DFT results

Crystal  Symmetry  Method  Remark  Alloy formation enthalpy from the I4/mmm parent compounds SrRu2Ge2 and SrNi2Ge2 [meV per atom]
RuNiSrGe2  F222  HSEsol  doubtful: the cell and its end members may not have kept one structure  -13.20